HISS gives WTiSi2 (Imm2, no. 44) a calculated bandgap of 0.00 eV.

DFT-HSE06 gives L11 PtCu (R-3m, no. 166) ((11-20) plane strained biaxially by +4.5%) an average volume per atom of 14.6 Å3/atom.

DFT-HSE06 predicts that ordered Mg0.25Zn0.75S (P-43m, no. 215) has an enthalpy of formation of -1.09 eV per atom.

DFT-HSE06 predicts that HfZrMoRh (P4mm, no. 99) (remark: doubtful: differences from other cells or methods may come from unequal k-meshes, smearings or other settings) has a frequency of the lowest Γ-point optical mode (negative values denote imaginary frequencies) of 88.33 cm^-1.